Calculated properties

At the CCSD(T)//ωB97X-D3(BJ) level, the gas-phase EI fragmentation WBr6 + e⁻ → [WBr5]⁺ + Br + 2e⁻ (remark: not checked against measurements; some of this molecule's thresholds have a large triples correction) shows a thermodynamic energy threshold E_thr at 0 K of 9.56 eV. According to DFT (r2SCAN), a substitutional Rh atom in C (Fd-3m, #227) (total spin moment of 1 μB in the 0 charge state and 0 μB in the -1 charge state) (remark: the spin is unsure; such values missed their lab check) has a reorganisation energy λ for q = 0, starting at the q = -1 equilibrium geometry of 0.30 eV, a HR factor, q = 0, starting at the q = -1 geometry of 11, an effective phonon frequency ħΩ for charge state 0 in the 0/-1 configuration coordinate diagram of 27 meV, a reorganisation energy λ for q = -1, starting at the q = 0 equilibrium geometry of 0.22 eV, a HR factor, q = -1, starting at the q = 0 geometry of 6.9 and an effective phonon frequency ħΩ for charge state -1 in the 0/-1 configuration coordinate diagram of 33 meV.